Simulation summary

reaction Mo(PhMe)2(g) + 14 H2O(g) → Mo(s) + 14 CO(g) + 22 H2(g) | CCSD(T) with measured sublimation enthalpies | enthalpy change of the reaction at 298 K: 16.37 eV
reaction RuOF4(g) + 2 N2H4(g) → Ru(s) + NHNH(g) + N2(g) + H2O(g) + 4 HF(g) | ωB97M(2) with measured sublimation enthalpies (remark: the same calculation in ωB97M-V missed its lab check) | enthalpy change of the reaction at 298 K: -5.49 eV